V2Ir3Zn (P4/mmm), (101) surface, 10.7 Å film; PBEsol; density of states within about 0.2 eV of the Fermi level: 0.845 states/eV per atom
HfW<sub>2</sub>TiO<sub>8</sub>(001) (Immm, #71), 3.4 Å film; r²SCAN; density of states within about 0.2 eV of the Fermi level: 0.502 states/eV per atom
Ti3Ru2Cu (P4/mmm), (101) surface, 8.7 Å film; PBEsol; density of states within about 0.2 eV of the Fermi level: 0.975 states/eV per atom
Y<sub>2</sub>Rh<sub>2</sub>Zn(010) (C2/c, #15), 8.0 Å film; HSE06; density of states within about 0.2 eV of the Fermi level: 0.429 states/eV per atom